First-principles data

beta-Si<sub>3</sub>N<sub>4</sub> (0001) surface, 5.9 Å film by HSE06@PBE -> ionization energy 7.04 eV
cubic KBH<sub>4</sub> (110) surface (space group No. 216), 9.5 Å film by DFT-LDA -> ionization energy 6.55 eV
WMoSe4 (space group Pmma), sheet, 1 layer by rev-vdW-DF2 -> ionization energy 5.43 eV
beta-SiC (110) surface, 15.4 Å film, hydrogen-capped by GGA-PBEsol -> ionization energy 5.06 eV
chalcopyrite ZnGeP<sub>2</sub> (110) surface (space group No. 122), 5.8 Å film by GGA-PBE -> ionization energy 5.41 eV
MnZnBr<sub>4</sub> (space group No. 10), ultrathin sheet, 1 layer by HSE -> ionization energy 7.26 eV
AlAs, (10-10)-cut slab, about 14 Å thick, with N for the outermost As by LAK -> ionization energy 4.92 eV
HfZrSSe<sub>3</sub> (space group No. 6), ultrathin sheet, 1 layer by PBE+D3(BJ) -> ionization energy 5.64 eV
SnGeSb<sub>4</sub>Te<sub>8</sub>, ultrathin sheet by GGA-PBEsol -> ionization energy 4.67 eV
rock-salt CsF (110) surface, 17.1 Å film by RPBE -> ionization energy 5.03 eV
Li<sub>2</sub>NbBiO<sub>6</sub> (11-20) surface (space group No. 148), 10.5 Å film by GGA-PBE -> ionization energy 7.13 eV
SnGe<sub>2</sub>Te<sub>3</sub> (010) surface (space group No. 8), 4.2 Å film by HSE03 -> ionization energy 4.52 eV